Calculated properties

RPBE gives BaPbTi2O6 (space group P4/mmm) (with the lattice vectors of SrPbTi2O6) (remark: doubtful) a harmonic mean of the directional hole effective masses of 1.540 mₑ.